{"formula": "Cd2MgSSe2", "sg": "#36", "case": "tellurium dopant on a selenium site (Te_{Se}), 1 in every 12 substituted", "xc": "evGW0@PBEsol", "calculated widest gap near the Fermi level [eV]": 2.234, "calculated gap between filled and empty levels [eV]": 2.234}